DFT results

When the reaction C-H* + RuO4 → C-(RuO4·H)* at a full inhibitor layer of octylphosphonic acid (bound by OctPO3H2 + OH* → PC8H18O3* + H2O; 0.7 per nm²) on methylated amorphous SiO2 (a model of SiOCH), with 2.8 Si-CH3 and 1.4 OH per nm² (1.45 nm² cell) is calculated with optB88-vdW//r2SCAN+rVV10 (remark: not checked against measurements; one patch of a glass that a learned potential made; the slab may have a lower form), the reaction energy with the products still adsorbed, referenced to the separated reactants is -0.86 eV.
We ran optB86b-vdW on r2SCAN geometries on vacancy-assisted Co migration in TiTaN₂ (titanium tantalum nitride) (No. 141) (alloy with ordered site occupancy, diffusing atom at a N lattice site, forming a pair with a missing N atom) (remark: the same calculation in r2SCAN missed its lab check; diffusion in real samples may be far faster) and found that its activation energy for diffusion including the vacancy formation energy relative to N₂ is 4.50 eV.
We ran r²SCAN on a Ga atom (neighbours O at 1.77, 1.82, 1.85 and 1.88 Å; nearest metal Ga at 2.75 Å; 4.29 Å from the defect) at an O vacancy holding one H (charge 0; as H on metal; the missing O was bonded to 3 Ga; nearest metals Ga at 1.8 Å, Ga at 1.9 Å, Ga at 2.1 Å, Ga at 3.1 Å and Ga at 3.3 Å) in Ga₂O₃ in the amorphous phase (remark: a learned potential made the glass; this form is never the stable one in HSE06) and found that its spin-up minus spin-down s-electron count in the atomic PAW sphere is 0.003 electrons, its α minus β p-electron population in the atom's PAW sphere is 0.000 electrons and its atomic d spin population ρ_d within the PAW radius is 0.003 electrons.
We ran r²SCAN on an O atom (bonded to 1 In and 3 Zn; 3.20 Å from the defect) at interstitial H (charge +1; as a hydroxyl; nearest metals Zn at 2.4 Å, Zn at 2.5 Å, Zn at 2.6 Å, Zn at 2.6 Å and Zn at 2.7 Å) in amorphous InZnO_x (In/Zn = 1/5) (remark: not checked against measurements; a learned potential made the glass; includes a lasting rearrangement of the glass; without the cell's charged background, about 0.2 eV higher per unit of positive charge; with the core hole its sign may differ) and found that its initial-state contribution to the O 1s binding energy shift from the average over O atoms in the defect-free film is 0.32 eV and its change in the atom's initial-state O 1s binding energy on introducing the defect is 0.05 eV.